DFT results

## SrNi2In9 (space group No. 191)
r2SCAN meta-GGA results
mean atomic volume: 23.7 Å^3/atom

## MoMnSb (space group F-43m)
r2SCAN meta-GGA results
calculated electronic band gap: 0.00 eV

## CaYZn2Al2 (space group No. 164)
r2SCAN meta-GGA results
formation enthalpy: -0.42 eV atom⁻¹

## SrCaPd2Ga4 (space group Amm2)
r2SCAN meta-GGA results
calculated electronic band gap: 0.00 eV